formula	case	method	remark	D (mid-film) [μC cm⁻²]
a shorted capacitor of wurtzite Zn0.67Mg0.33O (0001) between Pd(111) electrodes	8 cation planes thick, ordered alloy with zigzag chains of the rarer cation, fcc Pd strained to fit the film, abrupt single-domain model	r2SCAN+rVV10	not checked against measurements; sensitive to spin	83.3